Relaxed structures from a DFT study of Gd on Zr's site in HfZrO4 (P-1)

They can include metastable forms and reference structures, such as a clean host or a free molecule. Learned potentials proposed many of the starting structures, and made any amorphous part.

A periodic cell (GdHf12O48Zr11, charge +1), relaxed in r2SCAN with forces of up to 0.32 eV/Å left:
72
Lattice="-6.0065 5.1987 -5.2178 -6.0416 -5.2094 -5.2139 -3.3502 0.0228 10.493" pbc="T T T"
O -8.467 -0.991 -7.045
Gd -10.341 0.128 -6.684
Hf -7.342 -2.435 -6.291
Hf -7.236 2.861 -6.261
O -8.775 1.457 -5.645
O -11.004 -1.388 -5.202
O -6.22 -3.962 -5.11
O -6.189 1.266 -5.088
O -11.445 1.386 -5.036
O -8.074 -1.792 -4.386
O -8.137 3.494 -4.398
O -8.724 0.862 -4.27
Hf -9.833 -2.813 -4.097
Hf -9.948 2.559 -4.083
Zr -6.819 -0.278 -3.767
Zr -12.042 -0.233 -3.678
O -5.321 -1.352 -2.719
O -10.411 -1.312 -2.659
O -5.415 3.769 -2.736
O -5.937 -3.792 -2.536
O -5.846 1.301 -2.485
O -10.752 1.375 -2.462
O -7.697 -0.779 -1.895
O -2.561 -1.019 -1.807
O -12.743 -0.866 -1.777
O -7.633 4.362 -1.735
Zr -14.467 0.245 -1.464
Zr -4.234 0.23 -1.498
Zr -9.437 0.151 -1.347
Hf -6.52 -2.361 -1.107
Hf -6.499 2.788 -1.058
O -8.231 -3.397 -0.791
O -8.222 1.737 -0.836
O -3.016 1.684 -0.757
O -4.903 -1.279 -0.105
O -10.058 -1.272 -0.016
O -5.38 1.26 0.122
O -10.509 1.29 0.194
O -12.399 -1.668 0.841
O -7.265 -1.646 0.765
O -7.265 3.496 0.83
Hf -8.928 -2.8 1.148
Hf -8.954 2.423 1.13
Zr -6.078 -0.158 1.541
Zr -0.92 -0.197 1.544
Zr -11.173 -0.211 1.634
O -7.777 0.92 1.83
O -2.662 0.858 1.833
O -7.721 -4.266 1.854
O -12.781 1.04 1.933
O -9.512 -1.343 2.548
O -4.489 -1.285 2.546
O -9.545 3.883 2.554
O -10.061 -3.855 2.786
O -10.052 1.397 2.819
O -4.952 1.403 2.757
O -6.769 -0.879 3.437
Zr -8.469 0.232 3.75
Zr -3.351 0.259 3.751
Hf -5.579 -2.35 4.199
Hf -5.581 2.82 4.192
O -7.247 -3.477 4.481
O -7.26 1.742 4.474
O -9.118 -1.273 5.162
O -4.016 -1.258 5.152
O -9.108 3.94 5.157
O -4.471 1.306 5.394
O -6.355 -1.655 6.025
Hf -8.032 -2.819 6.374
Hf -8.015 2.399 6.382
Zr -5.134 -0.209 6.793
O -6.829 0.928 7.122
